Computed values

| compound | space group | case | functional | remark | result |
|---|---|---|---|---|---|
| W2Si3Ge | Amm2 | - | PET-OMAD-S (machine-learned potential) | - | heat of formation -0.10 eV per atom |
| Cu3In(1 0 0) surface | I4/mmm | film 7.6 angstroms in thickness | r²SCAN | - | electronic density of states near the Fermi level (within about 0.2 eV) 0.345 states/eV per atom |
| Hf6Si2P(10-10) surface | P-62m | film 12.4 angstroms in thickness | PBEsol | - | work function 3.97 eV |
| Ca2PdZn4Si3 | P-4m2 | Zn-site Au (Au(Zn)) (site 3 of 3), 1 out of 12 | r²SCAN | - | cell parameter a 4.122 Å; unit cell dimension c 10.58 Å; average bond length at the dopant site (5 nearest neighbors) 2.645 Å; change in average atomic volume 1.401 % |
| Ca3Au4Sn | R-3m | - | r2SCAN+rVV10 | - | electronic density of states near the Fermi level (within about 0.4 eV) 0.370 states/eV per atom |
| W2ReO9 | Cmmm | neutral O vacancy (site 2 of 4), 24-atom cell | r²SCAN | - | avg. 1NN radial relaxation around the defect (+ outward, − inward) 0.179 Å; maximum host-atom displacement 0.360 Å |
| Sc2In2GaN5 | C2/m | - | r²SCAN | doubtful | m_e* 0.20 mₑ |
| Fe2Ir | Cmcm | - | PBEsol | not the ground state; doubtful; without LO-TO splitting | highest Γ-point phonon frequency 298 cm⁻¹ |
| Sc6RuTe2 | P31m | Sc-site Mo (Mo(Sc)) (11-fold site), 1 out of 18 | PET-OMAD-S (machine-learned potential) | - | substitutional energy 2.22 eV |
| Ba5Mg | P4/mmm | - | HISS | - | electronic density of states near the Fermi level (within about 0.2 eV) 1.268 states/eV per atom |
| HgZn4S3Se2(1 0 0) surface | Imm2 | film 7.9 angstroms in thickness | HISS | - | ionization potential 6.63 eV |
| Mn2CoO6 | C2/m | - | HSE12s | not the ground state | magnetization M 0.78 μ_B/atom |
| Ca2Pt3PdSi4 | C222 | - | OFR2 | - | electronic density of states near the Fermi level (within about 0.4 eV) 0.446 states/eV per atom |
| FeCo8 | C2/m | - | BEEF-vdW | - | electronic density of states near the Fermi level (within about 0.4 eV) 1.046 states/eV per atom; spin polarization ratio near the Fermi energy -67.03 %; maximum local spin moment 2.577 μ_B |
| Cs2Zn2STe2(1 1 0) surface | C2/m | film 4.1 angstroms in thickness | HSE06 | - | calculated direct band gap 3.380 eV |
| InGeTe | R-3m | - | PBEsol+D3(BJ) | - | atomic volume 30.0 Å3/atom |